Calculated properties

Ruddlesden-Popper BaLa2Fe2O7 was studied in r2SCAN+rVV10, where its total magnetic moment per atom equals 0.00 μ_B/atom.

Sc4Fe2AlSi3 (P2_1/m) was studied in DFT (r2SCAN), where its total magnetic moment per atom equals 0.00 μ_B/atom.

LiFeCrF6 (P42nm) was studied in DFT-PBE, where its total magnetic moment per atom equals 0.11 μ_B/atom.

Li2GaBO4 (Pmn2_1) was studied in DFT (r2SCAN), where its total magnetic moment per atom equals 0.00 μ_B/atom.